DFT results

At the SevenNet-0 (machine-learned potential) level, AlLi2H5 in P4/mmm (remark: doubtful: the cell is unstable against strain in DFT) shows an elastic stiffness constant C11 of 54.15 GPa, an elastic stiffness constant C12 of -9.46 GPa, an elastic stiffness constant C13 of 6.02 GPa, an elastic stiffness constant C33 of 78.20 GPa and an elastic stiffness constant C44 of -42.97 GPa. At the MACE-MPA-0 (machine-learned potential) level, Ni3Zn in P4/mmm shows an E_form of -0.1 eV/atom. According to DFT (PBEsol), RhPt5 in P4/mmm has an average DOS within approximately ±0.4 eV of the Fermi level of 1.523 states/eV per atom. At the HISS level, CaCd2ZnS4 in R3m (on the lattice of CaCd2ZnSe4) (remark: without LO-TO splitting) shows a highest phonon wavenumber at q = 0 (without LO–TO splitting) of 305 cm^-1. According to DFT (PBEsol), L12 Pd3Cr has a net magnetization of 0.0 μB per atom. At the DFT (r2SCAN) level, InAl in Cmcm shows an atomic volume of 21 Å³/atom. According to hybrid DFT (HSE06), GaLu2 in I4/mmm has an atomic volume of 25 Å³/atom. At the PET-OMat-S (machine-learned potential) level, MgBaSe2 in Cmcm shows a lowest Γ-point phonon frequency excluding acoustic modes (imaginary reported as negative) of -37.61 cm^-1. According to N12, InPS3Se in P1 (+3% uniaxial strain along [001]) has an energy relative to the unstrained structure of 1.597 meV per atom and a σ (uniaxial, tension positive) of 0.831 GPa. At the DFT (PBEsol) level, Cs2NaKSe2 in P4mm shows an atomic volume of 38 Å³/atom. At the r2SCAN+SOC level, Mo2W in P-1 shows an average DOS within approximately ±0.2 eV of the Fermi level of 0.504 states/eV per atom. At the DFT (r2SCAN) level, MgBaAsCl in P4/nmm (remark: without LO-TO splitting) shows a highest phonon wavenumber at q = 0 (without LO–TO splitting) of 287 cm^-1. According to MACE-MPA-0 (machine-learned potential), Ni2BaSi2N in I4/mmm has an atomic volume of 16 Å³/atom. At the DFT (r2SCAN) level, Pt4AgTiCu4 in Pmmm (-4.5% biaxial strain in the (100) plane) (remark: without LO-TO splitting) shows a highest phonon wavenumber at q = 0 (without LO–TO splitting) of 281 cm^-1. At the DFT (PBEsol) level, Zn2CdMgTe4 in P-42m shows a lowest Γ-point phonon frequency excluding acoustic modes (imaginary reported as negative) of 41.73 cm^-1. At the PET-OMat-S (machine-learned potential) level, MgGaInO4 in Imma shows an incompressibility of 140 GPa. At the PET-OMat-S (machine-learned potential) level, InZn2CoMg2 in C2/m shows an E_form of -0.1 eV/atom. At the DFT (r2SCAN) level, In2Cu2STe3 in C2 shows a lowest Γ-point phonon frequency excluding acoustic modes (imaginary reported as negative) of 55.56 cm^-1. At the MS-B86bl level, Mg2SiO4 in I-42d (remark: doubtful: it includes the strain energy of another functional's geometry) shows an E_form of -2.7 eV/atom. Experiment gives Mg2SiO4 (Pnma) a formation enthalpy of -2174 kJ/mol (298 K). According to DFT (r2SCAN), CuAg2PS4 in I-4 has a theoretical bandgap of 1.5 eV. At the DFT (r2SCAN) level, AuNi7 in Fm-3m shows a spin polarisation of the electronic states near the Fermi level of -76.98 % and a largest atomic spin magnetic moment of 0.854 μ_B. According to DFT (PBEsol), NbSiSb in P4/nmm has a basal-plane ρλ of 41.85 10⁻¹⁶ Ω m², a bulk resistivity × MFP, c direction of 48.30 10⁻¹⁶ Ω m², a Poisson's ratio ν_H in the Hill approximation of 0.203, a polycrystalline longitudinal elastic wave velocity v_l of 6.242 km/s, a transverse sound velocity v_t of the polycrystalline aggregate of 3.812 km/s and a Debye temperature from elastic constants of 479.2 K. At the GAM level, Ga3Al3P2Sb4 in P3m1 (+1.5% uniaxial strain along [11-20]) shows an atomic volume of 28 Å³/atom. At the rev-vdW-DF2 level, In5Sr in P6/mmm (applied [11-20]–[0001] shear of +2.25%) shows an average DOS within approximately ±0.2 eV of the Fermi level of 0.495 states/eV per atom.